* gas-phase dissociative electron attachment e⁻ + Ir(EtCp)(C2H4)2 → Ir(EtCp)(C2H4)⁻ + C2H4: B2GP-PLYP-D3(BJ)//ωB97X-D3(BJ) (remark: not checked against measurements) thermochemical threshold energy at 0 K 1.42 eV
* gas-phase dissociative electron attachment e⁻ + SiI(NMe2) → Si(NMe2) + I⁻: CCSD(T)//ωB97X-D3(BJ) (remark: not checked against measurements) thermochemical threshold energy at 0 K 0.01 eV